Simulation summary

crystal; symmetry; case; functional; result
Mn₃PdN antiperovskite; -; -; DFT-r2SCAN; heat of formation -0.55 eV per atom
Cu3Cr3Te8; R-3m; -; DFT-r2SCAN; compression modulus 61 GPa
In₃AlP₄; P4̄3m, no. 215; -; DFT-r2SCAN; net spin moment 0.00 μ_B/atom
LiSCN; Pnma, no. 62; -; DFT-HSE06; computed E_g^dir 4.98 eV
BaZnOS; Cmcm, no. 63; -; r2SCAN+rVV10; compression modulus 71 GPa
CaMn₂SnO₆; R3, no. 146; -; r2SCAN+U; "mass per unit volume 5.21 g/cm^3; energy relative to competing phases 58 meV atom⁻¹"
Sc3TaN4; Cmmm; -; DFT-r2SCAN; volume 11.0 Å³ per atom
FeAl₆; Cmcm, no. 63; (221) facet, no spin; DFT-r2SCAN; E_surf 1.30 J m-2